Simulation summary

HfO2/SiO2/Si(001), O atom (bonded to 2 Si at 1.64 to 1.65 Å with an angle of 144°; 3.6 Å from the defect's centre; 2.4 Å into the amorphous SiO2 from the Si/SiO2 interface at the channel's lower face) at an O vacancy (charge 0; 0.2 Å into the Si from the Si/SiO2 interface at the channel's lower face) in a stack / HSE06 (remark: one small model of the interface) / ground-state intrinsic atomic orbital (IAO) charge on the oxygen atom -0.92 e
SiO2/Si0.75Ge0.25(001) strained to Si, O atom (bonded to 2 Si at 1.57 to 1.75 Å with an angle of 136°; 2.3 Å from the defect's centre; 3.1 Å into the amorphous SiO2 from the interface) at interstitial H (charge -1; 4.5 Å into the amorphous SiO2 from the interface) in a stack / HSE06 (remark: one small model of the interface; the alloy is an ordered stand-in) / ground-state intrinsic atomic orbital (IAO) charge on the oxygen atom -0.94 e
all-amorphous La2O3-on-HfO2 stack, O atom (bonded to 4 La at 2.35 to 2.54 Å; 2.4 Å from the defect's centre; 3.1 Å into the amorphous La2O3 from the interface) at an O vacancy (charge +2; 3.5 Å into the amorphous La2O3 from the interface) in a stack / HSE06 (remark: one small model of the interface; includes a wider rearrangement of the stack) / ground-state intrinsic atomic orbital (IAO) charge on the oxygen atom -0.73 e